DFT results

ZnSnO₃ in R3̄, on the lattice of ZnGeO3; DFT-PBE; bulk modulus K: 281 GPa
fcc Ru; DFT (r2SCAN); bulk modulus K: 334 GPa [observed: Ru (hcp, P63/mmc): bulk modulus 320.8 GPa]
Ga3P2As in P3m1, on the lattice of In3P2As; MACE-MPA-0 (machine-learned potential); bulk modulus K: 17 GPa
Ir4GeSi3 in Pm; PET-OMat-S (machine-learned potential); bulk modulus K: 198 GPa